First-principles data

compound	symmetry	system	theory	remark	magnetic moment [μB/atom]
Al3CoAg2	P4/mmm	-	SCAN+rVV10	-	0.15
Ni2Fe5Mn	P4/mmm	-	r2SCAN	-	2.42
CoRhRu	Pmm2	-	r2SCAN	-	0.87
CrPdO4	Cmmm	spins parallel	HSE06	-	0.33
OsCsF6	R-3m	-	PBE0	-	0.38
VTiHf2O8	Pmm2	-1.6% uniaxial strain along [010]	PBEsol	-	0.08
Ni2Pt2Pd3Fe3	Pm	-	r²SCAN-L	-	1.19
ErP	P6_3/mmc	-	PBEsol	-	1.39
Pt2VS3Se3	Cm	on the lattice of SnPt2S3Se3	rev-vdW-DF2	-	0.13
Cr2VTiN4	Pmmm	at 2 GPa	HSE06	doubtful	0.46
FeRhCaGe2	I-4m2	-	r2SCAN	-	0.51
IrNa2F6	P-31m	at 7.5 GPa	PBEsol	-	0.11
Np2Rh2Sn	P4/mbm	+3% uniaxial strain along [001], other dimensions held	r2SCAN	-	1.46
GaRuU	P-62m	-	PBEsol+SOC	-	0.37
K2H4CoTe2O10	P-1	-	PBEsol	doubtful	0.05
Fe5Nb4Sc	P4/mmm	+2.4% uniaxial strain along [100], other dimensions held	vdW-DF2	-	0.29
FeCoLiO3	C2	-	r2SCAN	-	0.17
Mn4BeMgSe6	P3m1	-	HSE06	-	1.67
GaTiO3	R3c	-	HSE06	-	0.20
FeRb2O4	Cmcm	spins ferromagnetic	AM05	-	0.29
AlZnFe2	I4/mmm	spins ferromagnetic	WC	-	1.03
Sr2Mn4Si3Ge	Amm2	at 2 GPa	PBEsol	-	0.76
CrMoS4Cl	P4/nmm	-	HSE06	-	0.00
Pb2Cr	P6_222	-	LAK	-	1.43
Pt3CoFe2	P2/m	-	HSE06	-	1.69
MnSrSb	P4/nmm	at 4.5 GPa	LDA	-	1.20
AgNi7	Fm-3m	-	r2SCAN	-	0.61
PtCo6Rh	P-6m2	-	LDA	-	1.38
Al5Cu4Mn	P4/mmm	-	MS-PBEl	-	0.12
RhCs2F6	P-3m1	-	LDA	-	0.11
Zn2Pt2Sm	P4/mmm	-	HSE06	-	1.06
CdMnOS	P4/nmm	-	PBEsol+SOC	not the ground state	1.12